Calculated properties

We ran rev-vdW-DF2 on the reaction MoO2(acac)2* + H* → MoO2(acac)* + Hacac* on Mo(110) (Hacac: acetylacetone (enol), acac: acetylacetonate) (remark: this method puts whole depositions too far uphill) and found that its reaction energy (each species adsorbed separately) is -0.34 eV.
When the etch step (*Si)GeH(OH)2 + HF(g) → *SiH + GeHF(OH)2(g) (HF breaking the last Ge-Si back bond) on H-terminated Si(111) with one H per top-layer Si atom (1.15 nm^2 surface supercell) is calculated with transition-state theory on r²SCAN+rVV10 (remark: this method missed its lab check on barriers), the log10 of the rate of crossing the barrier in s⁻¹ (from the gas at 1 Torr, per free site, 25 °C) is -18.6, the log10 of the rate of crossing the barrier in s⁻¹ (from the gas at 1 Torr, per free site, 250 °C) is -9.6, the log10 of the rate of crossing the barrier in s⁻¹ (from the gas at 1 Torr, per free site, 600 °C) is -4.7, the log10 of the rate constant of crossing the barrier in s⁻¹ (from the adsorbed state, 25 °C) is -17.0, the log10 of the rate constant of crossing the barrier in s⁻¹ (from the adsorbed state, 250 °C) is -4.3 and the log10 of the rate constant of crossing the barrier in s⁻¹ (from the adsorbed state, 600 °C) is 2.6.
We ran LAK on CaNiIn4 (#63) (r²SCAN geometry, a < c < b setting) and found that its mean Fermi velocity is 8.86 ×10⁵ m/s.
We ran HSE06 on F_O-V_O in monoclinic HfO2 (4-fold Hf-coordinated O site (mean distance 2.20 Å) and 3-fold Hf-coordinated O site (mean distance 2.08 Å), total magnetic moment 0 μB for q = +1 and 1 μB for q = 0) (remark: such barriers missed their lab check, and real ones can be far lower) and found that its classical capture barrier from the configuration-coordinate curves (electron capture at charge +1) is 0.00 eV and its Marcus capture barrier (electron capture at charge +1) is 0.00 eV.
We ran RPBE//rev-vdW-DF2 on an adsorbed layer of CH3C on Al-terminated Al3Ta(110) (cell cross-section 1.4 nm^2) (remark: not checked against measurements; the surface itself rearranges; at best metastable in rev-vdW-DF2) and found that its mean formation energy per adsorbate (10.0 per nm², against CH4(g) and H2(g)) is 3.56 eV.
We ran r2SCAN on an O atom (bonded to 2 In, 1 Ga and 1 Zn; 2.36 Å from the defect) at an O vacancy (charge 0; the missing O was bonded to 2 In and 1 Ga; nearest metals In at 1.9 Å, In at 2.0 Å, Ga at 2.9 Å, Zn at 3.9 Å and Zn at 4.0 Å) in amorphous InGaZnO4 of low density (5.53 g/cm³) (remark: not checked against measurements; a learned potential made the glass; with the core hole its sign may differ) and found that its initial-state O 1s binding-energy shift (relative to its element's mean in the defect-free film) is 0.10 eV and its initial-state O 1s binding-energy shift (relative to the same atom without the defect) is 0.14 eV.
When the reaction O-H* + Mo(MeCp)(CO)2(NO) → O-Mo(CO)2(NO)* + MeCpH (Mo(MeCp)(CO)2(NO) = dicarbonyl(methylcyclopentadienyl)(nitrosyl)molybdenum) on amorphous SiO2 with 4.1 OH per nm² (1.45 nm² cell, gas at 10 Pa) is calculated with transition-state theory on HSE06-D3(BJ)//r²SCAN+rVV10 (remark: r2SCAN+rVV10 missed its lab check on sticking probabilities; one patch of a glass that a learned potential made; the slab has a lower form), the Arrhenius activation energy of the reaction from the adsorbed state (250 °C) is 1.85 eV, the log10 of the rate constant of the reaction from the adsorbed state in s⁻¹ (250 °C) is -3.6, the log10 of the reverse rate constant in s⁻¹ (250 °C) is 4.4 and the log10 of the reaction probability per collision (250 °C) is -11.1.
We ran r²SCAN-D4//PBE0-D3(BJ) on the gas-phase reaction SnCl2(NH2Me) → SnCl2 + MeNH2 (remark: not checked against measurements) and found that its bond dissociation enthalpy at 298 K is 107.2 kJ/mol.